Ba2Ir3O8 [C2/m], (110) surface, 5.6 Å film / DFT (PBEsol) / surface energy σ: 0.73 J/m2
NbIrB₃ [#63], (001) face, thickness t = 6.3 Å / DFT (PBEsol) / workfunction: 5.14 eV
MoPt₂ [#71], (100) face, thickness t = 9.6 Å / hybrid DFT (HSE06) / calculated band gap: 0.00 eV
vacancy-ordered double perovskite Rb₂ZrCl₆ [#225] / DD-r2SCANH / calculated largest energy gap near the Fermi level: 6.808 eV / calculated energy of the lowest unoccupied state relative to the highest occupied state: 6.808 eV
Zr₃O₂ [#167], (101̄1) face, thickness t = 6.9 Å / hybrid DFT (HSE06) / calculated band gap: 0.00 eV
Hf₂PdNi₃Al₂ [#156] / PET-OMat-S (machine-learned potential) / formation energy: -0.68 eV per atom
HfNb₂IrO₈ [#65] / DFT (PBEsol) / V/N: 11.6 A^3/atom
La2Ir2Pt2P3 [I-4m2], neutral Pt vacancy, 36-atom cell, from the pure elements / hybrid DFT (HSE06) (remark: doubtful: it includes the strain energy of another functional's geometry) / formation energy: 2.05 eV
RbGaCr2O8 [C2/m], Ca substituting for Rb, 1 in 4 / DFT (r2SCAN) (remark: doubtful) / substitution energy E_sub: -1.66 eV
HfTiS2Se2 [P3m1], Te substituting for S (site 2 of 4), 1 in 12 / HSE06+D3(BJ) / calculated largest energy gap near the Fermi level: 0.498 eV / calculated energy of the lowest unoccupied state relative to the highest occupied state: 0.498 eV
In₂GaP₂As [#8], neutral indium-site vacancy (V_In) (site 3 of 4), supercell size: 36 atoms / DFT (PBEsol) / calculated largest energy gap near the Fermi level: 0.374 eV / calculated energy of the lowest unoccupied state relative to the highest occupied state: 0.000 eV
CaMg₂Rh [#62], (010) face, thickness t = 7.8 Å / r2SCAN+SOC / electronic DOS in a window of about ±0.2 eV centered on the Fermi energy: 0.463 states/eV per atom
TaAsO₅ [#85], (100) face, thickness t = 16.6 Å / r2SCAN+D3(BJ) / ionization energy: 8.13 eV
V, (0001) film, about 11 Å thick, with Nb for the outermost V / DFT (PBEsol) / electronic DOS in a window of about ±0.2 eV centered on the Fermi energy: 1.569 states/eV per atom
Ti₃MnRh₂ [#123], neutral manganese-site vacancy (V_Mn), 24-atom cell, chemical potentials of the pure elements / MACE-MPA-0 (machine-learned potential) / formation energy: 2.13 eV
BiSb₃S₂Se₂Te₂ [#8] / HSE06+D3(BJ) (remark: doubtful: it includes the strain energy of another functional's geometry) / alloy formation enthalpy from the C2/m parent compounds Sb₂SSeTe and Bi₂SSeTe: -3.034 meV/atom